Calculated properties

SiCl3OC(CH3)(CHC(CH3)(O))(a) → SiCl2OC(CH3)(CHC(CH3)(O))(a) + Cl(a) on CoSi2 (110) with Co/Si termination | harmonic transition-state theory on r2SCAN+rVV10//rev-vdW-DF2 (remark: the same calculation in rev-vdW-DF2 missed its lab check on barriers; DFT didn't follow the whole path) | log10 of the backward rate constant in s⁻¹ (300 °C, per site at unit coverages): -0.1 | log10 of the reaction probability per collision from the gas (300 °C): 0.0
Rh(CH2CHCH2)(CO)* ⟶ Rh(CO)* + CH2CHCH2* on Al/Rh-terminated RhAl(110) with an AlCl areal density of 4.9 per nm², surface cell area 1.01 nm² | harmonic transition-state theory on RPBE//rev-vdW-DF2 | log10 of the backward rate constant in s⁻¹ (300 °C, per site at unit coverages): 4.8
SiHI2* dissociation to SiI2* + H* over Si-precovered, Si-terminated Mo3Si(110) (11.8 adatoms/nm²), surface cell area 1.35 nm² | harmonic transition-state theory on rev-vdW-DF2 (remark: this method missed its lab check on clean surfaces' barriers; the surface itself rearranges; an adsorbed state may be short-lived) | log10 of the backward rate constant in s⁻¹ (300 °C, per site at unit coverages): 4.4
reaction CuI* → Cu* + I* on Al-terminated θ-CuAl2(001) precovered with 15.7 Al per nm², surface cell area 1.46 nm² | harmonic transition-state theory on RPBE//rev-vdW-DF2 (remark: the surface itself rearranges; an adsorbed state may be short-lived) | log10 of the backward rate constant in s⁻¹ (300 °C, per site at unit coverages): 10.6